Calculations on the band of the O-H stretch of OH bonded to Si (one mode per cell) at the reacting site before the step Hf-O-H* + ZrCl4 → Hf-O-ZrCl3* + HCl (earlier: HfCl4 binds at O-H and loses Cl as HCl, then H2O replaces the grafted group's Cl with OH, releasing HCl (three times)) on α-cristobalite SiO2(101) surface with 4.9 single silanol groups per nm² (1.6 nm² cell) with rev-vdW-DF2 yield an avg. bond length (stretching bonds) of 0.974 Å.